Computed values

| compound | case | method | remark | result |
|---|---|---|---|---|
| 3C-SiC (F-43m) with Bi on 1.56% of the Si sites (7.6×10²⁰ cm⁻³) | periodic array of neutral dopants, at the undoped r2SCAN lattice, no spin-orbit coupling | r2SCAN | not checked against measurements | Fermi energy measured from the bottom of the conduction band 0.412 eV |
| In₂O₃ (Ia-3) doped with niobium to 9.5×10²⁰ cm⁻³ (3.12% of the indium sites) | ordered neutral dopants, site CN = 6 (O neighbors), undoped-host lattice (r2SCAN), site sym. 2, w/o SOC | LAK on r²SCAN geometries | not checked against measurements; another form is close in energy, and other methods may prefer it | electron Fermi energy (E_F − E_c) from the unperturbed host band structure at the same carrier concentration 1.654 eV; D(E_F) for rigid bands of the pure host at matched electron density 2.4e+21 per eV per cm³ |
| F-43m SiGe containing 8.7×10²⁰ cm⁻³ of Bi_Si defects (3.7% of Si sites) | atomically ordered alloy, neutral dopants on a regular lattice, r2SCAN cell of the dopant-free crystal, SOC off | HSE06 on r²SCAN geometries | not checked against measurements | electron Fermi energy (E_F − E_c) from the unperturbed host band structure at the same carrier concentration 0.269 eV; D(E_F) for rigid bands of the pure host at matched electron density 5.2e+21 per eV per cm³ |
| Ia-3 In₂O₃ containing 1.9×10²¹ Ti atoms/cm³ in place of 6.25% of the In atoms | ordered neutral dopants, site CN = 6 (O neighbors), undoped-host lattice (r2SCAN), site sym. 2, w/o SOC | LAK on r²SCAN geometries | not checked against measurements; another form is close in energy, and other methods may prefer it | E_F − E_C (undoped host with the same number of electrons in jellium) 1.660 eV |
| Si-doped InGaZnO₄ (R3m, 25% of In sites substituted, 3.1×10²¹ cm⁻³) | crystal with separate Ga and Zn layers, neutral dopants in a periodic supercell, undoped r2SCAN lattice parameters, without SOC | r2SCAN | not checked against measurements | E_F − E_C (undoped host with the same number of electrons in jellium) 1.997 eV |
| phosphorus-doped SnO₂ (space group P42/mnm) with 6.25% of the tin substituted (1.7×10²¹ dopant atoms/cm³) | neutral dopants in a periodic supercell, undoped r2SCAN lattice parameters, without SOC | HSE06 on r²SCAN geometries | not checked against measurements | E_F − E_C (undoped host with the same number of electrons in jellium) 1.672 eV |
| F-43m InP containing 3.1×10²⁰ cm⁻³ of Se_P defects (1.56% of P sites) | periodic doping, neutral charge state, lattice vectors held at pristine r2SCAN+rVV10 values, SOC off | TASK on r²SCAN geometries | not checked against measurements | electron Fermi energy (E_F − E_c) from the unperturbed host band structure at the same carrier concentration 0.641 eV; D(E_F) for rigid bands of the pure host at matched electron density 2.7e+21 per eV per cm³ |
| 4H-SiC (P63mc) with Sb on 1.56% of the Si sites (7.6×10²⁰ cm⁻³) | periodic array of neutral dopants, site beside 4 C (hexagonal), at the undoped r2SCAN lattice, site symmetry 3m, no spin-orbit coupling | TASK on r²SCAN geometries | not checked against measurements; another form is close in energy, and other methods may prefer it | electron Fermi energy (E_F − E_c) from the unperturbed host band structure at the same carrier concentration 0.336 eV; D(E_F) for rigid bands of the pure host at matched electron density 5.2e+21 per eV per cm³ |
| Sb-doped Si (Fd-3m, 7.7×10²⁰ cm⁻³, 1.56 at.% substitutional Sb) | neutral dopants in a periodic supercell, undoped r2SCAN lattice parameters, without SOC | LAK on r²SCAN geometries | not checked against measurements | Fermi energy measured from the bottom of the conduction band 0.227 eV |
| InGaZnO4 (R3m) with Sn on 4% of the In sites (4.9×10²⁰ cm⁻³) | crystal with Ga and Zn in separate layers, periodic array of neutral dopants, at the undoped r2SCAN lattice, no spin-orbit coupling | LAK on r²SCAN geometries | not checked against measurements | E_F − E_C (undoped host with the same number of electrons in jellium) 0.763 eV |
| F-43m InAs containing 5.6×10²⁰ cm⁻³ of Te_As defects (3.12% of As sites) | periodic doping, neutral charge state, lattice vectors held at pristine r2SCAN+rVV10 values, SOC off | HSE06 on r²SCAN geometries | not checked against measurements; the sampled k-points may miss some valleys | E_F − E_C (undoped host with the same number of electrons in jellium) 1.378 eV |
| In₂O₃ (Ia-3) doped with hafnium to 9.5×10²⁰ cm⁻³ (3.12% of the indium sites) | ordered neutral dopants, site CN = 6 (O neighbors), undoped-host lattice (r2SCAN), site sym. 2, w/o SOC | r2SCAN | not checked against measurements; another form is close in energy, and other methods may prefer it | Fermi energy measured from the bottom of the conduction band 1.172 eV |
| As-doped Si₃Ge (P-4m2, 1.5×10²¹ cm⁻³, 4.17% of Si sites substituted) | ordered alloy, periodic array of neutral dopants, site beside 2 Si and 2 Ge, at the undoped r2SCAN lattice, site symmetry mm2, no spin-orbit coupling | TASK on r²SCAN geometries | not checked against measurements; another form is close in energy, and other methods may prefer it; the sampled k-points may miss some valleys | Fermi energy measured from the bottom of the conduction band 0.554 eV |
| fluorine-doped SnO₂ (space group P42/mnm) with 3.12% of the oxygen substituted (1.7×10²¹ dopant atoms/cm³) | neutral dopants in a periodic supercell, undoped r2SCAN lattice parameters, without SOC | LAK on r²SCAN geometries | not checked against measurements | Fermi energy measured from the bottom of the conduction band 1.515 eV |
| 3C-SiC (F-43m) at a substitutional Te doping level of 7.6×10²⁰/cm³ (1.56% of C sites) | neutral dopants in a periodic supercell, undoped r2SCAN lattice parameters, without SOC | HSE06 on r²SCAN geometries | not checked against measurements | electron Fermi energy (E_F − E_c) from the unperturbed host band structure at the same carrier concentration 0.658 eV; D(E_F) for rigid bands of the pure host at matched electron density 3.9e+21 per eV per cm³ |
| P-doped Ge (Fd-3m, 8.1×10²⁰ cm⁻³, 1.85 at.% substitutional P) | neutral dopants arranged periodically, fixed undoped r2SCAN cell, without spin-orbit interaction, E_c evaluated at L | HSE06 on r²SCAN geometries | not checked against measurements | electron Fermi energy (E_F − E_c) from the unperturbed host band structure at the same carrier concentration 0.428 eV; D(E_F) for rigid bands of the pure host at matched electron density 5e+21 per eV per cm³ |
| β-phase Ga₂O₃ (C2/m) at a doping level of 1.6×10²¹ cm⁻³ (Ta substituting for 4.17% of the Ga atoms) | ordered array of neutral impurities, 6 nearest-neighbor O, pure host's r2SCAN lattice, spin-orbit coupling neglected | TASK on r²SCAN geometries | not checked against measurements; the band is ill-defined, so it's taken as rigid; dopant states pin the Fermi level, so the carrier count is an estimate | Fermi energy measured from the bottom of the conduction band 1.088 eV |
| SiGe (F-43m) with Bi on 1.56% of the Ge sites (3.7×10²⁰ cm⁻³) | ordered alloy, periodic array of neutral dopants, at the undoped r2SCAN lattice, no spin-orbit coupling | r2SCAN | not checked against measurements | E_F − E_C (undoped host with the same number of electrons in jellium) 0.150 eV |
| Sb-doped InGaZnO₄ (R3m, 11.1% of Zn sites substituted, 1.4×10²¹ cm⁻³) | crystal with separate Ga and Zn layers, neutral dopants in a periodic supercell, undoped r2SCAN lattice parameters, without SOC | HSE06 on r²SCAN geometries | not checked against measurements | E_F − E_C (undoped host with the same number of electrons in jellium) 1.374 eV |
| 4H-SiC (P63mc) doped with 7.6×10²⁰ cm⁻³ Sb (1.56% of the C sublattice) | ordered neutral h-site dopants, 4 Si neighbors, undoped-host lattice (r2SCAN), site sym. 3m, w/o SOC | r2SCAN | not checked against measurements; another form is close in energy, and other methods may prefer it | electron Fermi energy (E_F − E_c) from the unperturbed host band structure at the same carrier concentration 0.290 eV; D(E_F) for rigid bands of the pure host at matched electron density 5.7e+21 per eV per cm³ |
| F-substituted SnO₂ (P42/mnm, 1.04% of the O sublattice, dopant concentration 5.7×10²⁰ cm⁻³) | neutral dopants in a periodic supercell, undoped r2SCAN lattice parameters, without SOC | r2SCAN | not checked against measurements | E_F − E_C (undoped host with the same number of electrons in jellium) 0.900 eV |
| 3C-SiC (F-43m) at a substitutional P doping level of 7.6×10²⁰/cm³ (1.56% of C sites) | neutral dopants in a periodic supercell, undoped r2SCAN lattice parameters, without SOC | r2SCAN | not checked against measurements | Fermi energy measured from the bottom of the conduction band 0.404 eV |
| GaAs (F-43m) with Si on 3.12% of the Ga sites (6.9×10²⁰ cm⁻³) | periodic array of neutral dopants, at the undoped r2SCAN lattice, no spin-orbit coupling | TASK on r²SCAN geometries | not checked against measurements | electron Fermi energy (E_F − E_c) from the unperturbed host band structure at the same carrier concentration 0.656 eV; D(E_F) for rigid bands of the pure host at matched electron density 3.4e+21 per eV per cm³ |
| ZnO (P63mc) with B on 2.78% of the Zn sites (1.2×10²¹ cm⁻³) | periodic array of neutral dopants, at the undoped r2SCAN lattice, no spin-orbit coupling | r2SCAN | not checked against measurements | Fermi energy measured from the bottom of the conduction band 1.193 eV |
| Si3Ge (P-4m2) with P on 3.12% of the Ge sites (3.8×10²⁰ cm⁻³) | ordered alloy, periodic array of neutral dopants, at the undoped r2SCAN lattice, no spin-orbit coupling | HSE06 on r²SCAN geometries | not checked against measurements; the sampled k-points may miss some valleys | E_F − E_C (undoped host with the same number of electrons in jellium) 0.301 eV |
| zinc-blende SiC (3C, F-43m) with 3.12% Bi substitution on the C sublattice (1.5×10²¹ dopants/cm³) | neutral dopants in a periodic supercell, undoped r2SCAN lattice parameters, without SOC | HSE06 on r²SCAN geometries | not checked against measurements | electron Fermi energy (E_F − E_c) from the unperturbed host band structure at the same carrier concentration 0.658 eV; D(E_F) for rigid bands of the pure host at matched electron density 3.9e+21 per eV per cm³ |
| β-phase Ga₂O₃ (C2/m) doped on Ga sites to Zr/(Zr + Ga) = 1.67 at.% (6.3×10²⁰ Zr atoms/cm³) | ordered array of neutral impurities, 6 nearest-neighbor O, pure host's r2SCAN lattice, spin-orbit coupling neglected | r2SCAN | not checked against measurements | Fermi energy measured from the bottom of the conduction band 0.822 eV |
| Sn-doped InGaZnO₄ (R3m, 11.1% of In sites substituted, 1.4×10²¹ cm⁻³) | crystal with separate Ga and Zn layers, neutral dopants in a periodic supercell, undoped r2SCAN lattice parameters, without SOC | TASK on r²SCAN geometries | not checked against measurements | electron Fermi energy (E_F − E_c) from the unperturbed host band structure at the same carrier concentration 1.249 eV; D(E_F) for rigid bands of the pure host at matched electron density 2.1e+21 per eV per cm³ |
| Ti-doped InGaZnO₄ (R3m, 25% of In sites substituted, 3.1×10²¹ cm⁻³) | crystal with separate Ga and Zn layers, neutral dopants in a periodic supercell, undoped r2SCAN lattice parameters, without SOC | TASK on r²SCAN geometries | not checked against measurements; dopant states pin the Fermi level, so the carrier count is an estimate | electron Fermi energy (E_F − E_c) from the unperturbed host band structure at the same carrier concentration 0.400 eV; D(E_F) for rigid bands of the pure host at matched electron density 7.6e+20 per eV per cm³ |
| Si3Ge (P-4m2) with As on 0.694% of the Si sites (2.5×10²⁰ cm⁻³) | ordered alloy, periodic array of neutral dopants, site beside 2 Si and 2 Ge, at the undoped r2SCAN lattice, site symmetry mm2, no spin-orbit coupling | TASK on r²SCAN geometries | not checked against measurements; another form is close in energy, and other methods may prefer it; the sampled k-points may miss some valleys | Fermi energy measured from the bottom of the conduction band 0.297 eV |
| 3C-SiC (F-43m) at a substitutional N doping level of 7.6×10²⁰/cm³ (1.56% of C sites) | neutral dopants in a periodic supercell, undoped r2SCAN lattice parameters, without SOC | LAK on r²SCAN geometries | not checked against measurements | electron Fermi energy (E_F − E_c) from the unperturbed host band structure at the same carrier concentration 0.410 eV; D(E_F) for rigid bands of the pure host at matched electron density 3e+21 per eV per cm³ |
| SnO2 (P42/mnm) with Ta on 6.25% of the Sn sites (1.7×10²¹ cm⁻³) | periodic array of neutral dopants, at the undoped r2SCAN lattice, no spin-orbit coupling | LAK on r²SCAN geometries | not checked against measurements; dopant states pin the Fermi level, so the carrier count is an estimate | electron Fermi energy (E_F − E_c) from the unperturbed host band structure at the same carrier concentration 1.346 eV; D(E_F) for rigid bands of the pure host at matched electron density 1.9e+21 per eV per cm³ |